Calculations on AlGaInAs3 in P3m1, no. 156 with GFN1-xTB (tight binding) yield a second-order elastic constant C44 of 12.69 GPa, an isotropic Poisson ratio (VRH) of 0.367, an empirical Vickers hardness estimate of 2.664 GPa, a polycrystalline longitudinal sound velocity of 4.071 km s⁻¹, an aggregate shear-wave velocity V_S of 1.867 km s⁻¹ and a Debye temperature from elastic constants of 217.6 K.